Calculated properties

HSE06 predicts that a neutral vacancy on the Ca sublattice in CaLaCo4P4 [No. 123] (40-atom cell) has a density of states N(E) averaged over approximately EF ± 0.4 eV of 0.377 states/eV per atom, an electron spin polarization in an energy window around EF of 4.16 %, a net spin magnetization integrated over the cell of 14.73 μB and a largest on-site spin moment of 0.979 μB.
HSE06+D3(BJ) predicts that YPSe4 [P-1] has a conduction-band effective mass of 0.65 mₑ.